Computed values

In3PAs2 (space group I-4m2), (100) surface, 6.4 Å film by GGA-PBEsol -> surface energy 0.63 J/m²
WZrSeTe$_3$ (space group P3m1, #156), antimony substitutional on zirconium (Sb$_{\mathrm{Zr}}$), 1 of 4 replaced by PET-MAD-S 1.6 (machine-learned potential) (remark: doubtful: it includes the strain energy of another functional's geometry) -> substitution energy 3.90 eV
t-zirconium(IV) oxide, (100) facet, 5.4 Å thick layer by GGA-PBE -> electron affinity 2.13 eV [experimental value: ZrO2 (phase not stated): electron affinity 2.5 eV]
cubic cadmium(II) telluride (space group F$\bar{4}$3m, #216), (110) facet, 7.0 Å thick layer by GGA-PBE -> ionization potential 5.19 eV [experimental value: ionisation energy 5.78 eV ((110) face, photothreshold)]
LiSr$_2$CoN$_2$ (space group P4$_2$/mnm, #136), magnesium substitutional on lithium (Mg$_{\mathrm{Li}}$), 1 of 4 replaced by AM05+U (remark: doubtful: the moment doesn't fit the electron count, so bands are partly filled on this k-mesh) -> net spin moment of the cell 7.845 μB, largest spin moment on one atom 1.873 μB
In$_6$Al (space group C2/m, #12), (100) facet, 17.5 Å thick layer by GGA-PBE -> mean distance to the nearest neighbour 3.152 Å, distance between the film's outermost nuclei 15.69 Å, shortest distance between two atoms 3.028 Å
galena (PbS) (space group Fm-3m), (001) surface, 14.8 Å film by GGA-PBE -> electron affinity 3.43 eV [experimental value: PbS (Fm-3m): electron affinity 4.6 eV (300 K)]
delta′-dititanium nitride (space group I4$_1$/amd, #141), neutral nitrogen vacancy defect (Vac$_{\mathrm{N}}$), 30-atom host supercell, Ti-rich regime by GGA-PBEsol -> formation energy 0.53 eV
SnSi9 (space group I-4m2), Ga substituting for Sn, 1 in 5 by GGA-PBEsol (remark: doubtful) -> net spin moment of the cell 0.276 μB, largest spin moment on one atom 0.011 μB
Sn$_2$Sb$_2$Te$_5$ (space group R3m, #160) by rev-vdW-DF2 -> formation energy -0.19 eV per atom
trisilicon tetranitride, thin film exposing the (0001) face, approx. thickness 7 Å, Sb instead of the outermost N by HSE06@PBE -> ionization potential 5.72 eV
kyanite (Al$_2$SiO$_5$), lead substitutional on aluminum (Pb$_{\mathrm{Al}}$) (site 3 of 4), 1 of 8 replaced by r²SCAN -> net spin moment of the cell 0.945 μB, largest spin moment on one atom 0.298 μB
Sc$_2$Ge$_2$Te$_5$ (space group P$\bar{3}$m1, #164), hafnium substitutional on scandium (Hf$_{\mathrm{Sc}}$), 1 of 8 replaced by GGA-PBE (remark: doubtful: it includes the strain energy of another functional's geometry) -> substitution energy 1.50 eV
TaNI (space group P3m1, #156) by PBE+D3(BJ) -> lattice constant a 3.315 Å, lattice constant c 23.92 Å, density 9.393 g/cm³, mean distance to the nearest neighbour 2.356 Å, mean spacing of the layers 11.96 Å
hcp Ge (space group P63/mmc), (0001) surface, 7.5 Å film by DFT-LDA -> surface energy 0.70 J/m² [experimental value: Ge (Fd-3m): surface energy 1.06 J/m² ({111} implied)]
HgZn$_4$S$_5$ (space group R3m, #160) by PBEsol+D3(BJ) -> mean electron effective mass 0.14 electron masses
In3GaAs4 (space group Cm), (010) surface, 10.6 Å film by vdW-DF-cx -> ionization potential 4.83 eV
SnSi$_5$ (space group Imm2, #44), (010) facet, 5.9 Å thick hydrogen-passivated film by GGA-PBEsol -> electron affinity 3.28 eV
TaMo3CN3 (space group P3m1) by GGA-PBE -> volume 10.4 Å³ per atom
ditantalum carbide (space group Pbcn, #60), (001) facet, 10.7 Å thick layer by GGA-PBEsol -> calculated band gap 0.00 eV [experimental value: bulk Ta2C (hexagonal): band gap 0 eV (metallic, no gap)]
B1 rubidium bromide, (001) facet, 6.8 Å thick layer by HSE -> ionization potential 6.60 eV
SnSi$_3$O$_8$ (space group C2, #5), neutral silicon interstitial (Si$_{\mathrm{i}}$), supercell size: 24 atoms by GGA-PBE -> calculated widest gap near the Fermi level 2.005 eV, calculated gap between filled and empty levels 2.005 eV
Hg4ZnSe5 (space group R3m), (11-20) surface, 6.4 Å film by GGA-PBEsol -> mean distance to the nearest neighbour 2.544 Å, distance between the film's outermost nuclei 4.734 Å, shortest distance between two atoms 2.387 Å
Ru$_3$NiPt$_2$Al$_6$ (space group Cmmm, #65), (010) facet, 6.4 Å thick layer by r²SCAN -> surface energy 1.89 J/m²